Calculated properties

Within RPBE on r²SCAN geometries, interstitially incorporated Pd in amorphous W₄N (starting positions at the largest voids, after relaxation, mean over sites) (remark: the same calculation in r2SCAN missed its lab check; a learned potential made the glass; some hops end in hardly any well; an estimate, as the glass settled further at some sites; single hops understate the barrier to diffusion) is found to have a saddle-point energy of the lowest-barrier hop relative to bulk Pd of 2.65 eV.
Within PBEsol on r²SCAN geometries, interstitially incorporated Bi in amorphous W₂C (starting positions at the largest voids, after relaxation, mean over sites) (remark: the same calculation in r2SCAN missed its lab check; a learned potential made the glass; an estimate, as the glass settled further at some sites; other atoms move most in some hops; single hops understate the barrier to diffusion) is found to have a saddle-point energy of the lowest-barrier hop relative to bulk Bi of 5.94 eV.
interstitially incorporated Li in amorphous Ni₅₀Zr₅₀ (starting positions at the largest voids, after relaxation, mean over sites) was studied in RPBE on r²SCAN geometries (remark: not checked against measurements; a learned potential made the glass; some hops end in hardly any well), where its saddle-point energy of the lowest-barrier hop relative to bulk Li equals 1.43 eV.
interstitially incorporated Au in amorphous Ni₅₀Ta₅₀ (starting positions at the largest voids, after relaxation, mean over sites) was studied in RPBE on r²SCAN geometries (remark: not checked against measurements; a learned potential made the glass; other atoms move most in some hops), where its saddle-point energy of the lowest-barrier hop relative to bulk Au equals 2.59 eV.
an extra K atom in amorphous Ta2N (relaxed from the largest voids, mean over sites) was studied in RPBE on r²SCAN geometries (remark: the same calculation in r2SCAN missed its lab check; a learned potential made the glass; an estimate, as the glass settled further at some sites; single hops understate the barrier to diffusion), where its saddle-point energy of the lowest-barrier hop relative to bulk K equals 6.33 eV.
Within RPBE on r²SCAN geometries, interstitially incorporated Ge in amorphous Ir₄₅Ta₅₅ (starting positions at the largest voids, after relaxation, mean over sites) (remark: not checked against measurements; a learned potential made the glass; some hops end in hardly any well) is found to have a saddle-point energy of the lowest-barrier hop relative to bulk Ge of 1.06 eV.
interstitially incorporated Ga in amorphous W₂C (starting positions at the largest voids, after relaxation, mean over sites) was studied in DFT-r2SCAN (remark: this method missed its lab check; a learned potential made the glass; an estimate, as the glass settled further at some sites; other atoms move most in some hops; single hops understate the barrier to diffusion), where its saddle-point energy of the lowest-barrier hop relative to bulk Ga equals 3.42 eV.
interstitially incorporated W in amorphous Cu₅₀Zr₅₀ (starting positions at the largest voids, after relaxation, mean over sites) was studied in RPBE on r²SCAN geometries (remark: not checked against measurements; a learned potential made the glass; other atoms move most in some hops), where its saddle-point energy of the lowest-barrier hop relative to bulk W equals 2.00 eV.
interstitially incorporated Re in amorphous Ti₃₇Al₂₇C₃₆ (starting positions at the largest voids, after relaxation, mean over sites) was studied in RPBE on r²SCAN geometries (remark: the same calculation in r2SCAN missed its lab check; a learned potential made the glass; an estimate, as the glass settled further at some sites; single hops understate the barrier to diffusion), where its saddle-point energy of the lowest-barrier hop relative to bulk Re equals 1.39 eV.